First-principles data

TiN(100) (clean surface), Ti atom (in Cl2Ti; bonded to 2 Cl, and to N of the surface) of the adsorbed product of the step TiCl3* → TiCl2* + Cl* (earlier: TiCl4 dissociates at its bond to Cl), coverage 0.86 per nm² | r2SCAN ΔSCF on r2SCAN+rVV10 geometries (remark: its lab check passed, but had no case like this; the product may have lower forms; less sure for a transition metal in a compound) | core-level Ti 2p3/2 binding-energy shift (relative to the substrate's own line) -0.49 eV | initial-state part of the Ti 2p3/2 shift (relative to the substrate's own line) -0.55 eV | final-state (screening) part of the Ti 2p3/2 shift (relative to the substrate's own line) 0.06 eV
hydroxylated anatase TiO2(001) surface (4.7 terminal OH/nm²), Ti atom (in HI2OTi; bonded to O and 2 I, and to 2 O of the surface) of the adsorbed product of the step O-TiI3* + H2O → O-TiI2(OH)* + HI (earlier: TiI4 binds at O-H and loses I as HI), coverage 0.78 per nm² | r2SCAN ΔSCF on r2SCAN+rVV10 geometries (remark: its lab check passed, but had no case like this; the real surface's full reconstruction is left out; the product may have lower forms; less sure for a transition metal in a compound) | core-level Ti 2p3/2 binding-energy shift (relative to the substrate's own line) -0.83 eV | initial-state part of the Ti 2p3/2 shift (relative to the substrate's own line) -0.68 eV | final-state (screening) part of the Ti 2p3/2 shift (relative to the substrate's own line) -0.15 eV